Computed values

| compound | system | theory | Wiberg bond order of the new Ta–F bond |
|---|---|---|---|
| the second intermediate in the aqueous cleavage of the Ta-O bond of TaO(OH)2-OTaO(OH)2 (a cluster model of Ta2O5) by HF2⁻ | 3 further explicit waters, etchant at 1 mol/L, a path on which the metal first binds the new group; at this point: with the bond whole and a new group other than water on the metal | ωB97M-V/SMD//B3LYP-D4 | 0.58 |